DFT results

Crystal  Case  Theory  Result
4H-SiC  H at an interstitial site (Hᵢ), 4H polytype, charge -1, C3v symmetry, atom: the defect's H, with 4 Si and 3 C as neighbours  r²SCAN  largest wavenumber from the one-atom partial Hessian (rest of the lattice frozen) 1462 cm-1; single-atom vibrational frequency along the axis of intermediate stiffness with all other atoms frozen 1434 cm-1; single-atom vibrational frequency in the softest direction with all other atoms frozen 1425 cm-1
beta-Si₃N₄  native N interstitial (Nᵢ), charge -3, C3h symmetry, atom: the defect's N, with 3 Si as neighbours  HSE06 at r²SCAN's lattice  largest wavenumber from the one-atom partial Hessian (rest of the lattice frozen) 903 cm-1
α-quartz SiO₂  B replacing Si neighboring F replacing O (BSi–FO), charge 0, C1 symmetry, atom: the defect's B, with 3 O as neighbours  r²SCAN  largest wavenumber from the one-atom partial Hessian (rest of the lattice frozen) 1128 cm-1; single-atom vibrational frequency along the axis of intermediate stiffness with all other atoms frozen 1107 cm-1; single-atom vibrational frequency in the softest direction with all other atoms frozen 571 cm-1
monoclinic HfO₂  P replacing Hf (PHf), charge +1, C1 symmetry, atom: the defect's P, with 4 O as neighbours  r²SCAN  largest wavenumber from the one-atom partial Hessian (rest of the lattice frozen) 761 cm-1; single-atom vibrational frequency along the axis of intermediate stiffness with all other atoms frozen 705 cm-1; single-atom vibrational frequency in the softest direction with all other atoms frozen 615 cm-1